Calculated properties

Task: estimate the GGA-PBEsol result for the (10-10) surface of Ca2RuGa3 (space group P63/mmc) (4.7 Å film).
Answer: WF 2.66 eV